r2SCAN meta-GGA run on SrAcZn2 in Fm-3m finished: mean atomic volume = 29.4 Å³/atom
r2SCAN meta-GGA run on Y16HgSi31 in Fmm2 finished: mean atomic volume = 19.3 Å³/atom
r2SCAN meta-GGA run on CaSc5Pd6 in P4/mmm, No. 123 finished: mean atomic volume = 18.5 Å³/atom
r2SCAN meta-GGA run on Pd6CuSn2 in P4_2/mnm, No. 136 finished: mean atomic volume = 15.6 Å³/atom
r²SCAN+U run on CaMnO3 in Pnma finished: mean atomic volume = 10.3 Å³/atom
r2SCAN meta-GGA run on rubidium lithium molybdate in Cc, No. 9 finished: mean atomic volume = 18.4 Å³/atom
r2SCAN meta-GGA run on LaMn2P2 in I4/mmm, No. 139 finished: mean atomic volume = 18.5 Å³/atom
r2SCAN meta-GGA run on Bi4Mn3ScO12 in C2 finished: mean atomic volume = 12.7 Å³/atom
r²SCAN+D4 run on SnAsTe3 in R3m, No. 160 finished: mean atomic volume = 30.1 Å³/atom
r2SCAN meta-GGA run on SrGa2Al2 in I4/mmm, No. 139 finished: mean atomic volume = 20.9 Å³/atom
DFT (PBEsol) run on Ruddlesden-Popper Sr3Mo2O7 in I4/mmm, No. 139 finished: mean atomic volume = 13.2 Å³/atom
r²SCAN+rVV10 run on La2Ni2Te in P-6m2, No. 187 finished: mean atomic volume = 24.9 Å³/atom
r²SCAN+rVV10 run on BaSb3 in C2/m, No. 12 finished: mean atomic volume = 34.8 Å³/atom
r²SCAN+rVV10 run on AgCd3 in P-6m2 finished: mean atomic volume = 19.6 Å³/atom
r2SCAN meta-GGA run on Hf16Ta32N16F in Pm, No. 6, spin-restricted finished: mean atomic volume = 14.9 Å³/atom
r²SCAN+rVV10 run on Ag2ZnSnSe2S2 in C2 finished: mean atomic volume = 24.1 Å³/atom